Calculated properties

| compound | space group | system | theory | remark | highest zone-center phonon [cm-1] |
|---|---|---|---|---|---|
| CS14 | R-3m, No. 166 | at 1.5 GPa | rVV10 | without LO-TO splitting | 1483 |
| MgCd3Zn2Se6 | P3m1, No. 156 | +1.6% biaxial strain in the (11-20) plane | GGA-PBEsol | without LO-TO splitting | 299 |
| Ba2Sn3O8 | C2/m | - | SevenNet-l3i5 (machine-learned potential) | without LO-TO splitting | 581 |
| LaSiGe | P6/mmm, No. 191 | - | MACE-MPA-0 (machine-learned potential) | without LO-TO splitting | 251 |